First-principles data

* Cr6V6Ge3Si (Pa-3, No. 205): DFT (r2SCAN) largest atom-resolved magnetic moment 0.87 μB, saturation magnetization 0.07 T, unsigned degree of spin polarisation at EF 7 %
* NbZrN2 (P6_3/mmc, No. 194), (10-12) facet: DFT (r2SCAN) work function φ 3.50 eV
* NiGeSi2O7 (P1): r2SCAN+U (remark: the magnetic order is undecided) magnetic moment per atom 0.18 μ_B/atom
* AlCu2BSe4 (I-4, No. 82): hybrid DFT (HSE06) theoretical band gap Eg 2.64 eV